## MgZn3Se4 (space group P-43m), Zr atom occupying a Mg lattice site, atomically ordered alloy
DD-RSH-CAM results
emission FWHM at 300 K for hole capture in charge state +1: 0.34 eV

## ferroelectric LiTaO3 (space group R3c), Cu on Li's site
DD-RSH-CAM results
remark: this method missed its lab check on levels
full width at half maximum of the emission band at 300 K for electron capture at charge +2: 0.79 eV

## Al4Sb3As (space group P-43m), Co interstitial defect, atomically ordered alloy
DD-RSH-CAM results
remark: a lower state may be missing; a less sure level; this method missed its lab check on levels
full width at half maximum of the emission band at 300 K for electron capture at charge +2: 0.18 eV

## Y3Al5O12 garnet, vanadium atom occupying an Al lattice site, substitutional site 16a, coordination number 6 with O ligands, mean bond length at the site 1.92 Å
DD-RSH-CAM results
remark: this method missed its lab check on levels
full width at half maximum of the emission band at 300 K for electron capture at charge +1: 0.79 eV

## rutile GeO2 (space group P42/mnm), interstitial Au
DD-RSH-CAM results
remark: a lower state may be missing; this method missed its lab check on levels
full width at half maximum of the emission band at 300 K for electron capture at charge +3: 0.89 eV

## B-Nb2O5 (space group C2/c), interstitial Fe
DFT-HSE06 results
remark: a lower state may be missing; this method missed its lab check on levels
emission FWHM at 300 K for hole capture in charge state +2: 0.70 eV

## wurtzite BeO (space group P63mc), Au on Be's site
DD-RSH-CAM results
remark: this method missed its lab check on levels
full width at half maximum of the emission band at 300 K for electron capture at charge 0: 0.86 eV

## luzonite Ga3AlAs4 (space group P-43m), Cr on Ga's site, an ordered alloy
DD-RSH-CAM results
remark: this method missed its lab check on levels
full width at half maximum of the emission band at 300 K for electron capture at charge 0: 0.23 eV